HSE06 run on 4H-SiC (P63mc), ruthenium interstitial, 4H polytype, charge -1, spin 1/2, about C1 symmetry, nucleus: C with 4 Si at 1.85 to 1.89 Å, 4.7 Å from the atom with the most spin finished: A(¹³C) principal value (smallest in magnitude) = 20.3 MHz, ¹³C hyperfine tensor eigenvalue with the second-largest absolute value = 20.4 MHz, largest-magnitude principal value of the ¹³C hyperfine tensor = 26.3 MHz, part of the ¹³C hyperfine constant a_iso due to core-electron spin polarization = -1.50 MHz